Computed values

* 4H-SiC (P63mc), B on C's site next to interstitial O, 4H polytype, charge +2, spin 1/2, on the quasi-cubic site of C, about Cs symmetry, nucleus: C with 4 Si at 1.86 to 1.91 Å, 3.13 Å from the atom with the most spin, mean of 2 alike: PBEsol on HSE06 geometries isotropic ¹³C hyperfine coupling constant 3.45 MHz, ¹³C anisotropic hyperfine parameter b (A∥ = a + 2b) 3.86 MHz, Voronoi spin population of the atom 0.035 electrons